Simulation summary

r2SCAN+rVV10 predicts that TaRhCuNi3 [R3m] has a formation energy per atom of -0.25 eV/atom.